Computed values

trigonal SnHf₂S₅Se in P3m1, -3% isotropic strain within the (0001) plane | HSE06+D3 | electron band mass 0.45 m_e
trigonal diyttrium triselenide in P3̄m1, shear strain of +2.25% between the [11̄00] and [0001] directions | PBEsol (remark: doubtful) | electron band mass 0.37 m_e